Crystal & Space group & Theory & Electric field gradient V$_{zz}$ at the Cl site [10²¹ V/m²] & Asymmetry parameter of the electric field gradient at the chlorine site & ³⁵Cl NQR frequency [MHz] & Magnitude of the quadrupole coupling constant (QCC) of ³⁵Cl [MHz] \\
\hline
HgCl$_{2}$ & Pnma & r²SCAN+rVV10 & 23.09 & 0.04 & 22.82 & 45.62 \\
SCl$_{6}$ & R-3 & r²SCAN+rVV10 & 42.02 & 0.06 & 41.53 & 83.01 \\